Compound, Space group, Case, Theory, Remark, Result
4H-carborundum, -, "iron incorporated on the silicon sublattice, 4H structure, h site of the Si sublattice, charge-neutral defect", PBEsol, "from a small supercell, whose images affect the defect strongly", distance from Fe to C (the 3 nearest C) 1.88 Å; stretching force constant between Fe and C (the 3 nearest C) 9.9 eV/Å²; distance from Fe to C (the 4th nearest C) 1.90 Å; stretching force constant between Fe and C (the 4th nearest C) 10.0 eV/Å²
C, Fd-3m, "interstitial Fe, charge -1, 1 unpaired electron", r²SCAN, "rough, as its spin state depends on the k-points", distance from Fe to C (the 5th to 6th nearest C) 1.83 Å; stretching force constant between Fe and C (the 5th to 6th nearest C) 22.0 eV/Å²; distance from Fe to C (the 7th nearest C) 1.84 Å; stretching force constant between Fe and C (the 7th nearest C) 16.7 eV/Å²